low-cristobalite SiO₂(101) carrying 4.9 surface-bound Cl per nm², reaction HfCl4 → HfCl3* + Cl* (opening one of the surface's Si-O bonds), 10 Pa gas pressure, 1.63 nm² cell by transition-state theory on optB88-vdW//r2SCAN+rVV10 (remark: r2SCAN+rVV10 missed its lab check on sticking probabilities; the product can fall back, so it assumes a further step that takes 1 s) -> log10 of the site-normalized net reaction rate in s⁻¹ at 150 °C, with competing channels neglected -31.2, log10 of the site-normalized net reaction rate in s⁻¹ at 250 °C, with competing channels neglected -27.7, log10 of the site-normalized net reaction rate in s⁻¹ at 350 °C, with competing channels neglected -25.3, log10 of the site-normalized net reaction rate in s⁻¹ at 450 °C, with competing channels neglected -23.6